MACE-MPA-0 (machine-learned potential) predicts that Cs₂ThBr₃Cl₂I (Fmm2) (remark: doubtful: the cell and its end members may not have kept one structure) has an energy of mixing from Cs2ThBr5I and Cs2ThCl5I in the I4mm structure of -0.479 meV/atom.

DFT-LDA predicts that ZrSiO4 (I-4m2) (remark: doubtful: it includes the strain energy of another functional's geometry) has a formation energy of -3.24 eV per atom. Experimentally, ZrSiO4 (zircon, I41/amd) has a formation enthalpy of -3.5125 eV/atom (298 K).

WC gives MgZnGeSe₂S₂ (C2) a volume of 22.7 Å³ per atom.

PET-OMat-S (machine-learned potential) gives Ga₄AlN₂As₃ (R3m) a lowest optical phonon at the zone centre (negative if imaginary) of 43.29 cm⁻¹.

PBEsol+U predicts that Zn₂ZrO₄ (zinc zirconium oxide) (C2/m) has a hole mass (harmonic mean over directions) of 1.669 m_e.

r²SCAN gives Sc₆AlGaSi₄ (scandium aluminum gallium silicide) (C2/m) (+0.8% isotropic strain within the (001) plane) a lowest optical phonon at the zone centre (negative if imaginary) of 87.96 cm⁻¹.

r²SCAN gives La₄Au₂Zn₃Ag₃ intermetallic (Fmm2) (remark: without LO-TO splitting) a highest zone-center phonon frequency of 173 cm⁻¹.

GGA-PBEsol gives RbKPdC₂ (rubidium potassium palladium carbide) (P3m1) a volume of 24.7 Å³ per atom.

PET-OMat-S (machine-learned potential) gives MgCdHg₃Se₅ (magnesium cadmium mercury selenide) (R3m) a lowest optical phonon at the zone centre (negative if imaginary) of 18.62 cm⁻¹, a mean lattice thermal conductivity at 300 K of 1.298 W/(m K), a lattice thermal conductivity across the c axis at 300 K of 1.458 W/(m K), a lattice thermal conductivity along the c axis at 300 K of 0.979 W/(m K) and a mean lattice thermal conductivity at 300 K with a single isotope of each element of 1.311 W/(m K).

DSH predicts that K₂AcAlSe₄ (potassium actinium aluminum selenide) (P2/m) has a calculated smallest direct gap of 2.113 eV.

PET-OMAD-S+D3(BJ) (machine-learned potential) predicts that ZrSn₂N₄ (zirconium tin nitride) (R3m) has an elastic constant C44 of 65.26 GPa, a Poisson's ratio (Hill average) of 0.346, a longitudinal speed of sound in a polycrystal of 6.310 km/s, a transverse speed of sound in a polycrystal of 3.062 km/s and an elastic Debye temperature of 434.8 K.

SCAN gives WAu₃ intermetallic (Pmmm) (at the lattice parameters of WPt₃) a density of states within about 0.2 eV of the Fermi level of 0.494 states/eV per atom and a mean Fermi velocity of 4.871 10⁵ m/s.

DD-RSH-CAM predicts that boron monoselenide (Fmm2) has a calculated smallest direct gap of 4.398 eV.

GGA-PBEsol gives CuF3 (R-3c) (+2.4% biaxial strain in the (10-10) plane) a volume of 12.4 Å³ per atom.

DFT-LDA gives CsGeSb (P3m1) a formation energy of -0.30 eV per atom.

GGA-PBEsol gives In2AlGaS6 (P1) a static dielectric constant of 10.4.

SevenNet-l3i5 (machine-learned potential) predicts that La₃PS₂ (Immm) has a shear modulus (Hill average) of 34.60 GPa, a Young's modulus (Hill average) of 89.55 GPa, a Poisson's ratio (Hill average) of 0.294, a longitudinal speed of sound in a polycrystal of 4.685 km/s, a transverse speed of sound in a polycrystal of 2.531 km/s and an elastic Debye temperature of 283.1 K.

PBEsol+DMFT predicts that RuAgO₄ (ruthenium silver oxide) (I-4) has a calculated band gap of 0.00 eV.

r²SCAN gives As₂TlO₄F (C2/m) (remark: doubtful: it relaxed to a cell whose proportions differ from the given one's by over 8%) a mean electron effective mass of 0.62 electron masses.

GGA-PBEsol gives InAl₂NSb₂ (Cm) a density of states within about 0.2 eV of the Fermi level of 0.211 states/eV per atom.

GGA-PBEsol predicts that ScHfGa₆ intermetallic (P4/mmm) (remark: doubtful) has a density of states within about 0.2 eV of the Fermi level of 0.246 states/eV per atom.

optPBE-vdW predicts that KH4WNS4 (I-4) (remark: without LO-TO splitting) has a highest zone-center phonon frequency of 3092 cm⁻¹.

HSE12 gives Al3P2As (C2/m) (on the lattice of Ga3P2As) a calculated smallest direct gap of 1.444 eV.

r²SCAN predicts that HfNbMo₂N₄ (hafnium niobium molybdenum nitride) (P2/m) (at the lattice parameters of HfZrMo₂N₄) has a density of states within about 0.2 eV of the Fermi level of 0.432 states/eV per atom.